Formula; Space group; System; Theory; Result
zinc blende Ge0.5Si0.5; F-43m; Sn dopant on a Ge site (Sn_{Ge}), ordered model, neutral; HSE06; "separation between the tin atom and each of its 4 nearest silicon atoms 2.53 Å; Sn–Si bond-stretching force constant (4 nearest Si neighbours) 8.2 eV/Å²"
4H-CSi; -; Sn dopant on a C site (Sn_{C}), 4H polytype, hexagonal (h) C site, neutral; r²SCAN; "separation between the tin atom and each of its 3 nearest silicon atoms 2.27 Å; Sn–Si bond-stretching force constant (3 nearest Si neighbours) 18.6 eV/Å²; interatomic distance r(Sn–Si) to the 4th closest Si atom 2.29 Å; bond-stretching force constant k between Sn and its 4th closest Si atom 17.2 eV/Å²"